Computed values

Task: estimate the r²SCAN result for Ti substituting for Mo at the coincidence interface of tetragonal MoSi2(110) with Ti-terminated TiN(111) (one solute per 0.71 nm² of interface, lattice-matched at 4:9 surface cells with a 0.1° twist, mismatch strain of 0.9% and 0.6% taken up by TiN) (remark: not checked against measurements; an idealized interface, with no sites tried inside the TiN; may not be fully relaxed).
Answer: energy of the solute at its most stable segregation site minus that on a substitutional site in bulk MoSi$_2$ -0.24 eV